DFT results

1. MgSc3Cu2 (space group P4/mmm), at the lattice parameters of MgSc3Ru2: GGA-PBEsol resistivity times mean free path, ρλ (along c) 17.38 10⁻¹⁶ Ω m²